Computed values

Crystal, Space group, System, Method, Remark, Result
monoclinic HfO2, P21/c, "F on O's site next to S on O's site, charge -1, on the O site with 3 Hf at 2.04 to 2.14 Å, atom: S with 4 Hf at 2.36 to 2.68 Å, 5 O at 2.56 to 2.99 Å and 1 F at 2.65 Å, part of the defect", r2SCAN ΔSCF, "such values missed their lab check, which had only other elements", "S 2p core-level shift with respect to S_O in the 0 charge state -0.21 eV; initial-state term of ΔEB(S 2p) (reference: S on the O site, defect charge 0) -0.03 eV; S 2p XPS shift due to final-state effects (referenced to sulfur substituting for oxygen in the 0 charge state) -0.18 eV"
4H-silicon carbide, -, "pair made of a vacancy on the silicon sublattice and a sulfur dopant on a carbon site (VSi–SC), 4H polytype, charge -2, on the Si site with 4 C at 1.88 to 1.89 Å and the C site with 4 Si at 1.88 to 1.90 Å, atom: S with 3 Si at 2.17 to 2.19 Å, part of the defect", HSE06 ΔSCF on r2SCAN geometries, "such values missed their lab check, which had only other elements", S 2p core-level shift with respect to S_C in the +2 charge state -2.54 eV
wurtzite AlN, P63mc, "Ge on Al's site next to S on N's site, charge -2, atom: S with 3 Al at 2.20 to 2.25 Å and 1 Ge at 2.32 Å, part of the defect", PBEsol ΔSCF on r2SCAN geometries, "such values missed their lab check, which had only other elements", S 2p core-level shift with respect to S_N in the +1 charge state -1.36 eV
2H-molybdenum disulphide, "P6₃/mmc, no. 194", "niobium dopant on a molybdenum site (NbMo), 2H polytype, at the measured lattice, charge -1, atom: S with 2 Mo at 2.41 Å and 1 Nb at 2.44 Å, 2.4 Å from the defect", r2SCAN ΔSCF, "such values missed their lab check, which had only other elements", S 2p core-level binding energy shift from the defect-free crystal -0.66 eV; initial-state S 2p binding-energy shift with respect to the pristine crystal -0.70 eV; final-state relaxation contribution to the S 2p BE shift from the perfect-lattice value 0.04 eV
amorphous HfO2 on monolayer WS2, -, S atom (bonded to 3 W at 2.36 to 2.37 Å; 3.2 Å from the defect's centre; 1.4 Å into the monolayer WS2 from the other interface) at an S vacancy (charge 0; 1.5 Å into the monolayer WS2 from the interface) in a stack, r2SCAN ΔSCF on HSE06+D3(BJ) geometries, atoms' shifts narrowly missed their lab check; one small model of the interface, ΔEB(S 2p) relative to the mean defect-free monolayer WS₂ line -0.18 eV
HfO₂ (amorphous) on MoS₂ (monolayer), -, S atom (bonded to 3 Mo at 2.35 to 2.37 Å; 3.1 Å from the defect's centre; 1.5 Å into the monolayer MoS2 from the other interface) at an S vacancy (charge -2; spin moment 2 μB; 1.5 Å into the monolayer MoS2 from the interface) in a stack, PBEsol ΔSCF on HSE06+D3(BJ) geometries, atoms' shifts narrowly missed their lab check; one small model of the interface; the mean of any spin-split line, "EB(S 2p, with defect) − EB(S 2p, same atom without defect) -0.83 eV"